| Compound | System | Functional | Remark | Result |
|---|---|---|---|---|
| Cl on O's site in amorphous InGaZnO4 of low density (5.24 g/cm³) | at an O site originally bonded to Ga at 1.82 Å, In at 2.15 Å, In at 2.19 Å | hybrid DFT (HSE06) | a learned potential made the glass; not checked against measurements; one site in one model; includes a lasting rearrangement of the glass | transition level below conduction band (+1/-1) -0.46 eV |
| O_i defect in amorphous In-Ga-Zn oxide, cation ratio In:Ga:Zn = 5:1:6 | at a site where it rests at charge 0 as a peroxide ion, with O bonded to Zn at 2.00 Å, In at 2.18 Å, and O bonded to Zn at 2.05 Å, In at 2.20 Å, In at 2.34 Å | hybrid DFT (HSE06) | a learned potential made the glass; not checked against measurements, and a related check on crystals missed; a single hole may be bound too weakly; one site in one model; includes a lasting rearrangement of the glass | transition level below conduction band (0/-1) 0.55 eV; transition level below conduction band (-1/-2) 1.26 eV; transition level above valence band (0/-1) 1.67 eV; transition level above valence band (-1/-2) 0.97 eV |
| N on O's site in amorphous In-Ga-Zn oxide (In:Ga:Zn = 2:1:2) | at an O site originally bonded to Ga at 1.94 Å, Zn at 1.98 Å, Zn at 1.99 Å, In at 2.22 Å | HSE06 (relaxed in HSE06) | a learned potential made the glass; not checked against measurements, and a related check on crystals missed; one site in one model; includes a lasting rearrangement of the glass | transition level below conduction band (+1/0) 0.52 eV; transition level below conduction band (0/-1) 0.94 eV; transition level above valence band (+1/-1) 1.72 eV; transition level above valence band (+1/0) 1.93 eV; transition level above valence band (0/-1) 1.51 eV |
| F on O's site in amorphous In-Ga-Zn oxide (In:Ga:Zn = 2:2:1) | at an O site originally bonded to Ga at 1.83 Å, Zn at 1.99 Å, In at 2.18 Å | DD-PBE0 | a learned potential made the glass; not checked against measurements; one site in one model | transition level below conduction band (+1/-1) -0.58 eV |
| O2_i molecule in a-In-Ga-Zn-O at an In:Ga:Zn atomic ratio of 1:3:2 | site: beside a void, form at q = 0: triplet O2, metal bonds: none on either O | DD-PBE0 | a learned potential made the glass; not checked against measurements, and a related check on crystals missed; one site in one model | transition level below conduction band (0/-2) 1.37 eV; transition level below conduction band (0/-1) 1.08 eV; transition level below conduction band (-1/-2) 1.67 eV |
| substitutional N at the O site in a-InGaZnO with In:Ga:Zn = 1:2:1 | oxygen position formerly bound to gallium (1.84 Å), zinc (1.92 Å) and indium (2.10 Å) | DFT (r2SCAN) | a learned potential made the glass; not checked against measurements, and a related check on crystals missed; a single hole may be bound too weakly; one site in one model | transition level below conduction band (+1/0) 1.50 eV; transition level above valence band (+1/0) 0.18 eV |
| an O vacancy in amorphous In-Ga oxide (In:Ga = 2:1) | 180-atom sample no. 6 | HSE06 (relaxed in HSE06) | a learned potential made the glass; not checked against measurements; the RPA puts such levels lower in energy; corrected for the glass's own relaxation | transition level below conduction band (+2/0, between each charge's most stable site) -0.43 eV |
| substitutional F at the O site in a-InGaZnO with In:Ga:Zn = 3:1:2 | at an O site with original In–O bond lengths of 2.03, 2.05 and 2.08 Å | DD-PBE0 | a learned potential made the glass; not checked against measurements; one site in one model | transition level below conduction band (+1/-1) -0.56 eV |